Calculated properties

- SnCoSc in P63mc, #186: r2SCAN E_form -0.42 eV per atom
- V2AcCs3O8 in P-3m1, #164: r2SCAN E_form -2.77 eV per atom
- PbCsBr3 in P63/mmc, #194: HSEsol E_form -1.37 eV per atom
- K2ThI6 in P-31m: r2SCAN+rVV10 E_form -1.52 eV per atom
- OsRuMnSb in F-43m, #216: r2SCAN E_form -0.03 eV per atom
- beta-VAgO3 in C2/m, #12: r2SCAN E_form -1.82 eV per atom
- Mo4Na3O12 in P4/mmm, #123: r2SCAN E_form -2.17 eV per atom
- Pb3Ag2Se4 in R-3m, #166: r2SCAN+rVV10 E_form -0.47 eV per atom
- TiPbO3 in R-3, #148: r2SCANh E_form -2.54 eV per atom; vs experiment: TiPbO3 (macedonite, P4mm): formation enthalpy = -1198.7 kJ/mol (298.15 K)
- UAlSi in I41md: r2SCAN E_form -0.37 eV per atom
- Au2PtK4 in I-42d, #122: r2SCAN E_form -0.17 eV per atom
- YMgAu2 in Fm-3m: PBE E_form -0.79 eV per atom
- CoMgSb in F-43m, #216: r2SCAN E_form -0.11 eV per atom
- NpPt2Ge2 in P21/c: r2SCAN E_form -0.87 eV per atom
- MnRe in Fd-3m, #227: r2SCAN E_form -0.03 eV per atom
- BaMnBiH in R-3m: r2SCAN+rVV10 E_form -0.51 eV per atom
- Rb2FeSO4F2 in P21/m, #11: r2SCAN+U E_form -2.24 eV per atom
- Sr2Ni3Sb2O12 in C2/m: r2SCAN E_form -1.75 eV per atom
- sulvanite-type TaCu3S4: r2SCANh E_form -0.77 eV per atom
- Ni2Nb4N in Fd-3m, #227: r2SCAN E_form -0.65 eV per atom
- TiVBr2Cl2 in P2/c: r2SCAN+rVV10 E_form -1.45 eV per atom
- YNiSb in F-43m: r2SCAN E_form -0.99 eV per atom
- MgLuLiAs2 in P3m1, #156: r2SCAN E_form -1.17 eV per atom
- UCdF6 in P-6, #174: r2SCAN E_form -3.43 eV per atom